{"compound": "α-cristobalite SiO2 (101) with silanol number α_OH = 4.9 nm⁻² (single silanols)", "system": "C atom (in C5HCuF6O2; bonded to O and 2 C; one of 2 alike) of the adsorbed product of the step O-H* + Cu(hfac)2 → O-Cu(hfac)* + Hhfac, coverage 0.61 per nm²", "method": "HSE06 ΔSCF on r2SCAN+rVV10 geometries", "remark": "not checked against measurements; the product may have lower forms; less sure, as electrons probably drifted into a level that the hole pulls down", "core-level C 1s binding-energy shift (relative to C bonded to 4 H in gaseous CH4) [eV]": 3.32}
{"compound": "hydroxyl-covered m-HfO2(-111) with terminal OH at 2.3/nm², bridging OH at 2.3/nm² and H2O at 2.3/nm²", "system": "C atom (in C9H17N2Zr; bonded to H, 2 C and Zr; one of 5 alike) of the adsorbed product of the step O-H* + ZrCp(NMe2)3 → O-Zr(C5H5)(NMe2)2* + HNMe2, coverage 0.76 per nm²", "method": "r2SCAN ΔSCF on r2SCAN+rVV10 geometries", "remark": "not checked against measurements; the product may have lower forms", "core-level C 1s binding-energy shift (relative to C bonded to H, 2 C and Zr in gaseous ZrCp(NMe2)3) [eV]": -0.50, "initial-state part of the C 1s shift (relative to C bonded to H, 2 C and Zr in gaseous ZrCp(NMe2)3) [eV]": 0.30, "final-state (screening) part of the C 1s shift (relative to C bonded to H, 2 C and Zr in gaseous ZrCp(NMe2)3) [eV]": -0.80}
{"compound": "0.25 ML O(hcp)/Ru(0001)-(2×2)", "system": "C atom (bonded to 3 H and Si; one of 3 alike) of intact adsorbed SiMe3(OH), coverage 0.99 per nm²", "method": "RPBE ΔSCF on r2SCAN+rVV10 geometries", "remark": "not checked against measurements; the hole is probably overscreened in this small cell", "core-level C 1s binding-energy shift (relative to C bonded to 3 H and Si in gaseous SiMe3(OH), after adding the adsorbate-free surface's work function) [eV]": -0.68}
{"compound": "hydroxylated monoclinic ZrO2 (-111) facet with 4.5 μ-OH groups per nm²", "system": "C atom (in C9H24HfN3; bonded to 3 H and N; one of 3 alike) of the adsorbed product of the step O-H* + Hf(NEtMe)4 → O-Hf(NEtMe)3* + HNEtMe, coverage 0.75 per nm²", "method": "r2SCAN ΔSCF on r2SCAN+rVV10 geometries", "remark": "not checked against measurements; the product may have lower forms", "core-level C 1s binding-energy shift (relative to C bonded to 3 H and N in gaseous Hf(NEtMe)4, a mean over 4 such atoms) [eV]": -0.52, "initial-state part of the C 1s shift (relative to C bonded to 3 H and N in gaseous Hf(NEtMe)4, a mean over 4 such atoms) [eV]": 0.25, "final-state (screening) part of the C 1s shift (relative to C bonded to 3 H and N in gaseous Hf(NEtMe)4, a mean over 4 such atoms) [eV]": -0.77}
{"compound": "hydroxyl-terminated alpha-Al2O3(1-102) with 4.1 terminal and 4.1 bridging OH groups per square nanometer", "system": "C atom (bonded to H and 2 C) of intact adsorbed acetylacetone (enol), coverage 0.82 per nm²", "method": "PBEsol ΔSCF on r2SCAN+rVV10 geometries", "remark": "not checked against measurements; at best metastable, as a reacted form is lower", "core-level C 1s binding-energy shift (relative to C bonded to H and 2 C in gaseous Hacac) [eV]": -0.40}
{"compound": "bare Mo(110)", "system": "C atom (bonded to 3 H and C; C-C 1.52 Å) of intact adsorbed Hf(OEt)4, coverage 0.65 per nm²", "method": "PBEsol ΔSCF on r2SCAN+rVV10 geometries", "remark": "not checked against measurements; a charge-transfer final state, so the main line may lie higher", "core-level C 1s binding-energy shift (relative to C bonded to 3 H and C in gaseous Hf(OEt)4, 1.52 Å from its heavy neighbour, after adding the adsorbate-free surface's work function) [eV]": -0.88}
{"compound": "nitrided SiO2 on the (0001) and (000-1) faces of 4H-SiC", "system": "C atom (bonded to 1 H at 1.09 Å and 3 Si at 1.84 to 1.95 Å; bonded to the added H; 0.8 Å into the 4H-SiC from the interface at the C face (000-1) of 4H-SiC) at interstitial H (charge -1; 0.2 Å into the amorphous SiO2 from the interface at the C face (000-1) of 4H-SiC) in a stack", "method": "HSE06 ΔSCF", "remark": "atoms' shifts narrowly missed their lab check; one small model of the interface; atoms move off their sites", "core-level C 1s binding-energy shift (relative to the same atom without the defect) [eV]": -2.51}
{"compound": "adsorbate-free Si(100) with buckled Si-Si dimers in a p(2×2) arrangement", "system": "C atom (bonded to 3 H and N; one of 4 alike) of intact adsorbed Zr(NEtMe)4, coverage 0.42 per nm²", "method": "r2SCAN ΔSCF on r2SCAN+rVV10 geometries", "remark": "not checked against measurements; partly dissociated, with a bond stretched by over 18%", "core-level C 1s binding-energy shift (relative to C bonded to 3 H and N in gaseous Zr(NEtMe)4, a mean over 4 such atoms) [eV]": 0.12, "initial-state part of the C 1s shift (relative to C bonded to 3 H and N in gaseous Zr(NEtMe)4, a mean over 4 such atoms) [eV]": 1.26, "final-state (screening) part of the C 1s shift (relative to C bonded to 3 H and N in gaseous Zr(NEtMe)4, a mean over 4 such atoms) [eV]": -1.14}